Formula; Space group; System; Theory; Remark; Result
PdAu2In3 intermetallic; #65; ε_biax = -1% in the (100) plane; PET-OMAD-S (machine-learned potential); doubtful: it relaxed to a cell whose proportions differ from the given one's by over 8%; "total energy per atom referenced to zero strain 1.407 meV atom⁻¹; average in-plane stress (σ_xx + σ_yy)/2 (tensile > 0) -1.100 GPa"
cadmium metaarsenate; #162; ε_biax = -0.75% in the (0001) plane; LDA; -; "total energy per atom referenced to zero strain 1.625 meV atom⁻¹; average in-plane stress (σ_xx + σ_yy)/2 (tensile > 0) -3.142 GPa"
titanium carbide Ti4C3; #160; -2% axial strain in the [0001] direction; MEAM (force field); doubtful: it relaxed to a cell whose proportions differ from the given one's by over 8%; "total energy per atom referenced to zero strain 4.629 meV atom⁻¹; uniaxial tensile stress (negative in compression) -6.198 GPa"
NaYAsBr; P4/mmm; -2% biaxial strain in the (001) plane; CHGNet 0.3.0 (machine-learned potential); -; "total energy per atom referenced to zero strain 7.468 meV atom⁻¹; average in-plane stress (σ_xx + σ_yy)/2 (tensile > 0) -2.450 GPa"
tetrachlorostannane; #13; biaxially strained by +2.4% in the (001) plane, cell otherwise fixed; r2SCAN+D3(BJ); -; "total energy per atom referenced to zero strain 1.370 meV atom⁻¹; average in-plane stress (σ_xx + σ_yy)/2 (tensile > 0) 0.531 GPa"
HgZnSSe; #160; -2.4% axial strain in the [0001] direction; LDA; -; "total energy per atom referenced to zero strain 3.064 meV atom⁻¹; uniaxial tensile stress (negative in compression) -1.771 GPa"
S; Pm-3m; +1.5% uniaxial strain along [111]; PBE; doubtful: the k-mesh, or the interpolation on it, may be too coarse; "total energy per atom referenced to zero strain -0.447 meV atom⁻¹; uniaxial tensile stress (negative in compression) 0.086 GPa"
argutite (germanium(IV) oxide); -; -3.6% axial strain in the [001] direction; rigid-ion Morse (force field); -; "total energy per atom referenced to zero strain 19.64 meV atom⁻¹; uniaxial tensile stress (negative in compression) -19.14 GPa"
Tl2Al2SSe3; #156; -2.4% strain along [1-100], no Poisson relaxation; PBE+D3(BJ); -; "total energy per atom referenced to zero strain 3.856 meV atom⁻¹; uniaxial tensile stress (negative in compression) -1.891 GPa"
CuAu-type InGaAs2; -; ε_biax = -0.75% in the (001) plane; vdW-DF-C09; -; "total energy per atom referenced to zero strain 0.766 meV atom⁻¹; average in-plane stress (σ_xx + σ_yy)/2 (tensile > 0) -0.638 GPa"
zinc-blende InP; F-43m; +1% biaxial strain in the (001) plane; rev-vdW-DF2; -; "total energy per atom referenced to zero strain 1.294 meV atom⁻¹; average in-plane stress (σ_xx + σ_yy)/2 (tensile > 0) 0.802 GPa"
Cu3Se2Te; #156; ε_biax = +1% in the (0001) plane; PET-OMAD-S (machine-learned potential); -; "total energy per atom referenced to zero strain 1.530 meV atom⁻¹; average in-plane stress (σ_xx + σ_yy)/2 (tensile > 0) 1.213 GPa"